{"compound": "missing germanium atom near the interface of pseudomorphic Si0.5Ge0.5 on Si(001)", "system": "depth in Si0.5Ge0.5 = 0.7 Å relative to interface 1, first-shell neighbours 1×Ge, 3×Si", "method": "TASK", "remark": "one site in one model; shallow levels aren't counted; a nearby site is lower; a lower state of another sort isn't counted; includes a wider rearrangement of the stack", "stable charge with the Fermi level at the VBM of Si0.5Ge0.5 [e]": 0.00, "stable charge with the Fermi level at the CBM of Si0.5Ge0.5 [e]": -2}